Simulation summary

TASK predicts that C on O's site with added H near the interface of amorphous Al2O3 on amorphous In3GaZn2O8 (0.3 Å into the amorphous Al2O3 from interface 1) (remark: one site in one model; a metastable level in HSE06; the glass itself may hold the carrier; includes a wider rearrangement of the stack; its depth differs with its charge; the same calculation in HSE06 missed its lab check) has a (+4/+3) charge transition level above the a-In3GaZn2O8 VBM of 0.82 eV and a (+2/+1) charge transition level above the a-In3GaZn2O8 VBM of 1.83 eV.
HISS gives N_O + H near the interface of amorphous HfO2 on amorphous In3GaZn2O8 (a-In3GaZn2O8 side of interface 1, d = 0.5 Å) (remark: one site in one model; a metastable level in HSE06; the passivant doesn't stay bonded at the defect; includes a wider rearrangement of the stack; the same calculation in HSE06 missed its lab check) a (+6/+5) charge transition level above the a-In3GaZn2O8 VBM of 2.19 eV, a (+3/+2) charge transition level above the a-In3GaZn2O8 VBM of 1.73 eV and a (+2/+1) charge transition level above the a-In3GaZn2O8 VBM of 1.59 eV.